dried amorphous SiO2 surface exposing strained Si sites (free OH density 1.4 nm⁻²), reaction Ru(tmm)(CO)3 → Ru(tmm)(CO)2* + CO (Ru(tmm)(CO)3 = tricarbonyl(trimethylenemethane)ruthenium) at a full inhibitor layer of aniline (bound by aniline → C6H6N* + H*; 1.4 per nm²), 1.45 nm² cell; rev-vdW-DF2//r²SCAN+rVV10 (remark: not checked against measurements; an unconfirmed saddle; one patch of a glass that a learned potential made; the slab has a lower form); transition-state energy (relative to the separated reactants) 1.20 eV; activation barrier (from the adsorbed state) 1.82 eV; shift of the transition-state energy by the inhibitor (inhibited less uninhibited surface, each at its best site) -0.09 eV
clean Ru(0001), reaction HfCl4 → HfCl3* + Cl* at a full inhibitor layer of butanethiol (bound by BuSH → C4H9S* + ½ H2; 5.7 per nm²), 1.57 nm² cell; optB88-vdW//r²SCAN+rVV10 (remark: not checked against measurements; the inhibitors move aside, over an unknown barrier; the top may be a constrained point on the way into the layer); transition-state energy (relative to the separated reactants) 1.77 eV; shift of the transition-state energy by the inhibitor (inhibited less uninhibited surface, each at its best site) 4.02 eV
amorphous HfO2 surface with an OH density of 6.7 nm⁻², reaction O-H* + HfI4 → O-HfI3* + HI at a full inhibitor layer of trimethoxy(propyl)silane (bound by Si(nPr)(OMe)3 + H* → SiC5H13O2* + CH4O; 2.5 per nm²), 1.19 nm² cell; ωB97M-V//r²SCAN+rVV10 (remark: not checked against measurements; an unconfirmed saddle; one patch of a glass that a learned potential made); transition-state energy (relative to the separated reactants) -0.29 eV; activation barrier (from the adsorbed state) 0.37 eV; shift of the transition-state energy by the inhibitor (inhibited less uninhibited surface, each at its best site) 1.97 eV
amorphous Si3N4 with surface densities of 4.3 NH2 and 4.3 NH per nm², reaction [C2H2N3]* + HfCl4 → Cl* + [C2H2N3]HfCl3 at a full inhibitor layer of 1,2,4-triazole (bound by triazole + NH2* → C2H2N3* + NH3; 3.4 per nm²), 1.16 nm² cell; ωB97M-V//r²SCAN+rVV10 (remark: not checked against measurements; its edge-sharing tetrahedra may be unusually reactive; one patch of a glass that a learned potential made; the slab has a lower form); transition-state energy (relative to the separated reactants) 0.49 eV; activation barrier (from the adsorbed state) 2.29 eV; reaction energy (from the separated reactants to the adsorbed products) -0.74 eV; reaction energy (from the separated reactants to the separated products) 0.19 eV
clean W(110), reaction Mo(PhEt)2 → C16H19Mo* + H* (by C-H scission; Mo(PhEt)2 = bis(ethylbenzene)molybdenum) at a full inhibitor layer of acetic acid (bound by AcOH → C2H3O2* + ½ H2; 7.4 per nm²), less one molecule per cell,, 1.48 nm² cell; optB88-vdW//r²SCAN+rVV10 (remark: not checked against measurements; an unconfirmed saddle); transition-state energy (relative to the separated reactants) 1.51 eV; activation barrier (from the adsorbed state) 2.31 eV; shift of the transition-state energy by the inhibitor (inhibited less uninhibited surface, each at its best site) 4.40 eV
clean Mo(110), reaction Ru(tmm)(CO)3 → C7H5O3Ru* + H* (by C-H scission; Ru(tmm)(CO)3 = tricarbonyl(trimethylenemethane)ruthenium) at a full inhibitor layer of trimethoxy(propyl)silane (bound by Si(nPr)(OMe)3 → SiC5H13O2* + CH2O* + ½ H2; 2.0 per nm²), 1.54 nm² cell; optB88-vdW//r²SCAN+rVV10 (remark: not checked against measurements; an unconfirmed saddle); transition-state energy (relative to the separated reactants) 0.36 eV; activation barrier (from the adsorbed state) 1.21 eV; shift of the transition-state energy by the inhibitor (inhibited less uninhibited surface, each at its best site) 4.65 eV
amorphous Al2O3 surface with an OH density of 7.2 nm⁻², reaction [C6H5O]* + MoCl5 → Cl* + [C6H5O]MoCl4 at a full inhibitor layer of phenol (bound by phenol + OH* → C6H5O* + H2O; 3.6 per nm²), 1.11 nm² cell; HSE06-D3(BJ)//r²SCAN+rVV10 (remark: not checked against measurements; from a constrained structure, not a true saddle; its electronic state is in doubt; one patch of a glass that a learned potential made; the constraint may raise the top; the products lie above the transition state; the slab has a lower form); transition-state energy (relative to the separated reactants) 0.20 eV
clean TiN (100) facet, reaction [C4H7O]* + Ru(dmbd)(CO)3 → [C4H7O]Ru(dmbd)(CO)2* + CO (Ru(dmbd)(CO)3 = tricarbonyl(2,3-dimethylbutadiene)ruthenium) at a full inhibitor layer of butanal (bound by butanal → C4H7O* + ½ H2; 5.6 per nm²), 1.78 nm² cell; rev-vdW-DF2//r²SCAN+rVV10 (remark: not checked against measurements; a spectator ligand has slipped on or left its metal); transition-state energy (relative to the separated reactants) 2.82 eV; activation barrier (from the adsorbed state) 3.39 eV; reaction energy (from the separated reactants to the adsorbed products) 2.75 eV; reaction energy (from the separated reactants to the separated products) 2.77 eV